RbK₂OsO₄(100) in I-4m2, no. 119, film 9.5 angstroms in thickness by HSE06 -> highest spin moment of any atom 0.427 μ_B
LaPtBi (lanthanum platinum bismuthide) in P6₃mc, no. 186 by MACE-MPA-0 (machine-learned potential) -> c44 36.68 GPa, Poisson's ratio (Voigt–Reuss–Hill average) 0.356, longitudinal acoustic velocity (polycrystalline average) 2.839 km s⁻¹, transverse acoustic velocity v_T in polycrystalline form 1.342 km s⁻¹, Debye temperature derived from elastic moduli 150.1 K
Sr₂AlO₄(001) in I4/mmm, no. 139, film 6.2 angstroms in thickness by r²SCAN -> mean NN distance 2.100 Å, geometric slab thickness excluding atomic radii 3.847 Å, minimum nearest-neighbour distance 1.893 Å
Rb2ZrBrCl5 in I4mm by SevenNet-0 (machine-learned potential) -> volume per atom 32.7 Å3/atom